Calculated properties

* InGaZnO4 quenched into the amorphous state at 3 K ps⁻¹, Ga atom (bonded to 4 O at 1.84 to 1.93 Å) (the higher in coupling of 2 such), quenched sample no. 4, free of defects: HSE06 on r2SCAN geometries (remark: such values missed their lab check; a learned potential made the glass) quadrupole coupling C_Q of ⁷¹Ga 14.0 MHz
* dissociation of adsorbed AlF into adsorbed Al and F on Ru(0001): optB88-vdW//rev-vdW-DF2 (remark: the same calculation in rev-vdW-DF2 missed its lab check) activation barrier from the adsorbed reactant 1.83 eV, energy of the transition state relative to the gas-phase reactant -1.01 eV
* gas-phase dissociative electron attachment e⁻ + SiF(OMe) → Si(OMe)⁻ + F: PBE0-D3(BJ)//ωB97X-D3(BJ) (remark: not checked against measurements) thermochemical threshold energy at 0 K 5.73 eV
* diamond cubic silicon, B_Si-C_i pair, charge-state-specific ground-state geometry: r²SCAN (remark: one charge would lose its carrier to a band) transition level above valence band (+1/0) -0.21 eV, pressure coefficient of the transition level's height above the valence band (+1/0) 9 meV/GPa, pressure coefficient of the transition level's depth below the conduction band (+1/0) -27 meV/GPa
* Ru in place of one Si atom in the top plane of the Si-terminated MnP-type RhSi(011) surface, axis convention b < a < c: rev-vdW-DF2 height of Ru above the clean surface's top atoms 0.37 Å, displacement of Ru from the lattice site 0.49 Å, distance from Ru to the nearest Si 2.39 Å, distance from Ru to the nearest Rh 2.52 Å, Bader charge of Ru -0.08 e, largest displacement of a host atom 0.18 Å
* CH2* dissociation to CH* + H* at the (111) surface of rhodium: r2SCAN+rVV10//rev-vdW-DF2 (remark: the same calculation in rev-vdW-DF2 missed its lab check; the slab's lower magnetic state isn't used) activation barrier from the adsorbed reactant 0.04 eV
* the reaction SiH4* → SiH3* + H* on Si-terminated tetragonal MoSi2(112) precovered with 4.0 N(CH3)2 per nm², 1.24 nm² cell: harmonic transition-state theory on RPBE//rev-vdW-DF2 (remark: an adsorbed state may be short-lived; the saddle has no imaginary mode on a rigid slab) log10 of the backward rate constant in s⁻¹ (300 °C, per site at unit coverages) 0.3
* fluorinated silicate glass (SiOF) containing 7 at.% F (Si36F8O68 cell), reaction Si-O + HF → Si-F + H-O of one molecule with one Si-O bond, lowest identified by screening such bonds: rev-vdW-DF2 on r2SCAN+rVV10 geometries (remark: barely checked against measurements; the glass is a bond-switching model; probably about 0.2 eV too low, to judge by coupled cluster on molecules; the attacked bond doesn't fully break) transition-state energy (relative to the free gas and the empty glass) 0.64 eV
* aqueous cleavage of the Si-Ge bond of Si(OSiH3)3-GeH3 (a cluster model of SiGe under its native oxide) by F⁻, with 3 extra explicit water molecules and 1 M etchant, via an associative route: PBE0-D3(BJ)/SMD//B3LYP-D4 (remark: this method missed its lab check; rough, as its top isn't a saddle; ωB97M-V's barriers for Ge and SiGe are far above those from measured etch rates) Gibbs energy barrier at 25 °C (largest rise from the reactants or any minimum reached first) 53.3 kJ/mol, log10 of the Eyring rate per bond in s⁻¹ (25 °C, 1 mol/L of etchant) 3.5
* tetragonal niobium arsenide (NbAs) (space group I4_1md), freestanding [110]-oriented nanowire, 0.8 nm in diameter,, 14 atoms/cell, cell formula Nb7As7, 300 K, I ∥ wire axis: PBEsol on rescaled r2SCAN geometries (remark: not checked against measurements; partly reconstructed from the ideal cut) ballistic conductance 2.17 G₀, ballistic conductance per cross-sectional area 0.338 ×10¹⁵ S/m², ratio to the bulk's ballistic conductance per area 5.49, ratio to the bulk's conductivity (at the same constant relaxation time) 3.56
* gas-phase dissociative electron attachment e⁻ + ZrCl(OMe)2 → Zr(OMe)2⁻ + Cl: r2SCAN-D4//ωB97X-D3(BJ) (remark: not checked against measurements) thermochemical threshold energy at 0 K 4.99 eV
* amorphous gallium-zinc oxide (1:5 Ga:Zn), interstitial H (charge 0; as H on metal; nearest metals Zn at 1.7 Å, Zn at 1.7 Å, Zn at 2.4 Å, Ga at 3.0 Å and Ga at 3.3 Å): HSE06 on r2SCAN geometries (remark: not checked against measurements; a learned potential made the glass; this form is never the stable one in HSE06) standard deviation of the whole ESR pattern from In, Ga and H hyperfine splittings 12.4 mT, standard deviation of the whole ESR pattern from In, Ga and H hyperfine splittings (without the nucleus that adds most) 1.3 mT, participation ratio of the spin (as a share of a cell of about 150 atoms) 0.052
* cubic indium phosphide (space group F-43m), N_P-H_i pair, charge-state-specific ground-state geometry: HSE change in formation energy at a hydrostatic volume change of -1.5% (charge +1, Fermi level at the valence band top) -31 meV, change in formation energy at a hydrostatic volume change of +1.5% (charge +1, Fermi level at the valence band top) 27 meV, change in formation energy at -2% biaxial strain in the (001) plane in the most favourable orientation (charge +1, Fermi level at the valence band top) 19 meV, change in formation energy at +2% biaxial strain in the (001) plane in the most favourable orientation (charge +1, Fermi level at the valence band top) 146 meV, change in formation energy at -1% strain under uniaxial stress along [110] in the most favourable orientation (charge +1, Fermi level at the valence band top) 13 meV, change in formation energy at +1% strain under uniaxial stress along [110] in the most favourable orientation (charge +1, Fermi level at the valence band top) 9 meV
* dissociative ionization of gaseous Fe(CO)3(OH2) by electron impact to give Fe(CO)3 + H2O⁺ + 2 e⁻: B2GP-PLYP-D3(BJ)//ωB97X-D3(BJ) (remark: not checked against measurements; spin-contaminated) thermochemical threshold energy at 0 K 12.78 eV
* gas-phase dissociation MgEtCl⁺ → MgEt⁺ + Cl: ωB97M-V//ωB97X-D3(BJ) (remark: not checked against measurements) dissociation energy at 0 K 2.76 eV
* supported Ru_4 cluster on bare β-phase Mo2N(001): GGA-PBEsol (remark: the same calculation in r2SCAN+rVV10 missed its lab check; reactions weren't searched for, so a lower one may exist) energy of a form that breaks surface bonds, relative to the lowest intact form -1.06 eV